Simulation summary

DD-PBE0 gives F-doped amorphous In-Ga-O (one F_O, In:Ga = 3:1) (O site originally coordinated by two Ga (1.81, 1.99 Å) and one In (2.10 Å), Fermi level at the CBM, referenced to ½F2 and ½O2) (remark: a learned potential made the glass; not checked against measurements; one site in one model) a formation energy (charge +1) of -0.73 eV.
optB88-vdW//rev-vdW-DF2 gives CH2CHCH2/Ir(111) (remark: the same calculation in rev-vdW-DF2 missed its lab check) a formation energy (against CH4(g) and H2(g)) of 1.64 eV.
rev-vdW-DF2 gives the CH3CH(CH2)CH3 adsorbate on the Al/Sc-terminated Al3Sc(111) facet (remark: this method missed its lab check) a formation energy (against CH4(g) and H2(g)) of 2.04 eV.
r²SCAN+rVV10//rev-vdW-DF2 gives MoCl adsorbed on Mo(110) with an B precoverage of 23.2 nm⁻² (in-plane cell area 1.12 nm²) (remark: the same calculation in rev-vdW-DF2 missed its lab check on clean surfaces) a formation energy (against Mo(s), HCl(g) and H2(g)) of -3.23 eV and a change in adsorption energy from the clean surface (positive if weaker) of -2.42 eV.